With rev-vdW-DF2, we obtain for CH2NH(ads) → CH2N(ads) + H(ads) on the Rh(111) surface (remark: not checked against measurements) a reaction energy at infinite separation of the adsorbed species of -0.19 eV.
Calculations on the reaction O-[C5H15N2Si]* + HfCl4 → O-HfCl3* + [C5H15N2Si]Cl at a full inhibitor layer of tris(dimethylamino)(methyl)silane (bound by SiMe(NMe2)3 + H* → SiC5H15N2* + C2H7N; 1.4 per nm²) on non-crystalline SiO2 with 4.1 surface OH groups per square nanometer (1.45 nm² periodic slab model) with ωB97M-V//r2SCAN+rVV10 (remark: not checked against measurements; one patch of a glass that a learned potential made; other bonds change too; the slab has a lower form) yield an energy change of reaction from isolated reactants to adsorbed products of -1.15 eV and a reaction energy to the fully separated products, referenced to the separated reactants of -0.30 eV.